First-principles data

lithium interstitial in amorphous TiB2, geometry-optimized from the largest cavities, site average by PBEsol on r2SCAN geometries (remark: the same calculation in r2SCAN missed its lab check; a learned potential made the glass; the glass settled further at some sites; some hops end in hardly any well; single hops understate the barrier to diffusion) -> lowest hopping barrier (single jump) 1.94 eV, saddle-point solution energy of the lowest-barrier hop vs. bulk Li 1.61 eV
antimony interstitial in amorphous Ru46W28N26, geometry-optimized from the largest cavities, site average by RPBE on r2SCAN geometries (remark: the same calculation in r2SCAN missed its lab check; a learned potential made the glass; single hops understate the barrier to diffusion) -> lowest hopping barrier (single jump) 1.46 eV
silicon interstitial in amorphous Pd80Si20, geometry-optimized from the largest cavities, site average by PBEsol on r2SCAN geometries (remark: the same calculation in r2SCAN missed its lab check; a learned potential made the glass; some hops end in hardly any well; single hops understate the barrier to diffusion) -> lowest hopping barrier (single jump) 0.50 eV
V atom inserted into amorphous Ta40W35Si25, geometry-optimized from the largest cavities, site average by PBEsol on r2SCAN geometries (remark: the same calculation in r2SCAN missed its lab check; a learned potential made the glass; other atoms move most in some hops; the glass settled further at some sites; single hops understate the barrier to diffusion) -> lowest hopping barrier (single jump) 1.24 eV, saddle-point solution energy of the lowest-barrier hop vs. bulk V 1.73 eV
tantalum interstitial in amorphous Zr41Si11N48, geometry-optimized from the largest cavities, site average by DFT-r2SCAN (remark: this method missed its lab check; a learned potential made the glass; other atoms move most in some hops; some hops don't start from their lowest state; the glass settled further at some sites; single hops understate the barrier to diffusion) -> lowest hopping barrier (single jump) 1.33 eV, saddle-point solution energy of the lowest-barrier hop vs. bulk Ta 1.88 eV
boron interstitial in amorphous Ta4N, geometry-optimized from the largest cavities, site average by PBEsol on r2SCAN geometries (remark: the same calculation in r2SCAN missed its lab check; a learned potential made the glass; single hops understate the barrier to diffusion) -> lowest hopping barrier (single jump) 1.71 eV, saddle-point solution energy of the lowest-barrier hop vs. bulk B 0.42 eV
lanthanum interstitial in amorphous MoN, geometry-optimized from the largest cavities, site average by DFT-r2SCAN (remark: this method missed its lab check; a learned potential made the glass; some hops end in hardly any well; single hops understate the barrier to diffusion) -> lowest hopping barrier (single jump) 2.63 eV
bismuth interstitial in amorphous Ta40W35Si25, geometry-optimized from the largest cavities, site average by PBEsol on r2SCAN geometries (remark: the same calculation in r2SCAN missed its lab check; a learned potential made the glass; other atoms move most in some hops; the glass settled further at some sites; some hops don't start from their lowest state; single hops understate the barrier to diffusion) -> lowest hopping barrier (single jump) 1.44 eV, saddle-point solution energy of the lowest-barrier hop vs. bulk Bi 4.52 eV
an extra Nb atom in amorphous Ti38B25N37, relaxed from the largest voids, mean over sites by DFT-r2SCAN (remark: this method missed its lab check; a learned potential made the glass; the glass settled further at some sites; single hops understate the barrier to diffusion) -> lowest hopping barrier (single jump) 2.27 eV, saddle-point solution energy of the lowest-barrier hop vs. bulk Nb 1.82 eV
zirconium interstitial in amorphous Ta50N32O18, geometry-optimized from the largest cavities, site average by DFT-r2SCAN (remark: this method missed its lab check; a learned potential made the glass; single hops understate the barrier to diffusion) -> lowest hopping barrier (single jump) 1.21 eV
an extra W atom in amorphous W50Si20N30, relaxed from the largest voids, mean over sites by DFT-r2SCAN (remark: this method missed its lab check; a learned potential made the glass; other atoms move most in some hops; single hops understate the barrier to diffusion) -> lowest hopping barrier (single jump) 1.74 eV
an extra Hf atom in amorphous Ru72B28, relaxed from the largest voids, mean over sites by PBEsol on r2SCAN geometries (remark: the same calculation in r2SCAN missed its lab check; a learned potential made the glass; single hops understate the barrier to diffusion) -> lowest hopping barrier (single jump) 2.04 eV